First-principles data

| Crystal | Space group | Case | Method | E_vac − E_F [eV] |
|---|---|---|---|---|
| CoAl | No. 156 | (11-20) surface, 6.7 Å slab | HSE03 | 4.26 |
| CaHg | - | thin (110)-oriented layer, around 10 angstroms thick, outermost mercury swapped out for cadmium | LDA | 3.43 |
| MgScZr2 | No. 99 | (110) surface, 6.7 Å slab | rev-vdW-DF2 | 3.64 |
| ordered CaGa1.5Al0.5 | - | thin (010)-oriented layer, film thickness ~9 Å, plane indexed on the ordered lattice, Ge replacing the outermost Al atoms | HSE06 | 3.74 |